With HSE06 on r²SCAN geometries, we obtain for an O atom (bonded to 1 In, 1 Ga and 2 Zn; 3.83 Å from the defect) at an O vacancy (charge +2; the missing O was bonded to 1 In and 2 Zn; nearest metals Zn at 1.9 Å, Zn at 2.3 Å, In at 2.4 Å, Zn at 3.3 Å and In at 3.3 Å) in non-crystalline InGaZnO4 formed by cooling at 270 kelvin per picosecond (remark: such values missed their lab check; a learned potential made the glass; the sign means little, as η is near 1) a ¹⁷O NMR quadrupolar coupling parameter C_Q of 2.42 MHz.